Calculated properties

When CH2CCHCC on Al/Ni-terminated NiAl(110) is calculated with r2SCAN+rVV10//rev-vdW-DF2 (remark: the same calculation in rev-vdW-DF2 missed its lab check), the formation energy relative to CH4(g) and H2(g) is 7.44 eV.